Simulation summary

1. ScCuSnS3 in No. 36: r2SCAN+rVV10 cell volume per atom 19.9 A^3/atom
2. WAs2 in No. 12: r2SCAN cell volume per atom 17.0 A^3/atom
3. ordered In0.4Al0.6As in No. 119: rMS-RPBEl cell volume per atom 25.6 A^3/atom
4. ordered Si0.5Ge0.25Sn0.25 in No. 166: LDA cell volume per atom 23.2 A^3/atom
5. VWIr2 in No. 65: HISS+SOC cell volume per atom 14.1 A^3/atom
6. SnCd3STe3 in No. 6: PBEsol cell volume per atom 26.4 A^3/atom
7. Ca3Mg2Cu2As4 in No. 164: HSE06 cell volume per atom 21.5 A^3/atom
8. Sr2AlAsO6 in No. 225, [111] axis strained uniaxially by +2%: r2SCAN cell volume per atom 10.9 A^3/atom